Simulation summary

formula	space group	functional	result
BaZnSiS4	I222	r2SCAN+rVV10	volume 24.7 Å³ per atom
KNbSe$_3$	Pna2$_1$	DFT (r2SCAN)	calculated band gap 0.00 eV